Simulation summary

crystal	space group	system	functional	heat of formation [eV/atom]
Ag1 Bi1 I2 Te1	P3m1	-	r2SCAN+D4	-0.33
Ac2 Mn1 O6 Pd1	Fm$\bar{3}$m	-	r2SCAN+U	-2.60
Sb2 Sn2 Te5	P$\bar{3}$m1	-	r2SCAN+rVV10	-0.20
Li3 O4 Os1	P2/c	-	r²SCAN	-1.80
BiMnTaO6	P312	-	r2SCAN+U	-2.28
Hf2Te3	R-3	-	r2SCAN+rVV10	-0.91
NaSrFeF6	P-31c	-	r2SCAN+U	-3.27
FeAlO2(OH)2	Fdd2	-	r²SCAN	-1.92
Ti5Sn2S12	P2/m	no spin	r2SCAN+rVV10	-1.27
BaLuO(BO3)	P-6	-	r²SCAN	-3.26
H2 P2 Rb4 V1	I4/mmm	-	r²SCAN	-0.45
Mo1 Nb1 Se6 Ta1	P1	-	r2SCAN+rVV10	-0.88
beryllium silicon nitride (BeSiN$_2$)	Cm	-	r²SCAN	-1.36
LiNiPdSi	F-43m	-	r²SCAN	-0.54
Hg2 Ni1 O6 W1	R3	-	r2SCAN+U	-1.13
LaEuAl2O6	Fm-3m	-	r²SCAN	-3.43
Ca1 Ni3	R$\bar{3}$m	-	GGA-PBE	-0.17
Er2 Rh3 Si1	R$\bar{3}$m	without spin polarization	GGA-PBE	-0.99
Fe2 K1 P2	I4/mmm	-	GGA-PBE	-0.54
SrCdTl	Pnma	-	r²SCAN	-0.44
SrRhH7	P2/c	-	DFT-LDA	-0.46
F5 Hg1 Ni1	C2/c	-	r2SCAN+U	-1.75
Cs2TiWN4	I-4	-	GGA-PBE	-0.81
Np1 O3 Rb1	Pm$\bar{3}$m	-	r²SCAN	-2.95
Br1 Cl5 Pt3	Cm	-	r2SCAN+rVV10	-0.48
Li8CeC	C2/m	-	r²SCAN	-0.02
C2 Nb1 Ti1	R$\bar{3}$m	-	r²SCAN	-0.82
Ca1 Eu1 N2	C2/m	-	r²SCAN	-0.96
Sr3CoO4Cl	P4mm	-	r2SCAN+U	-2.52
orthorhombic samarium chromite	-	-	GGA-PBE	-2.75
V2F9	P1	-	r2SCANh	-3.02
lithium hexafluoromanganate(IV) (Li$_2$MnF$_6$)	I4$_1$22	-	r²SCAN	-2.83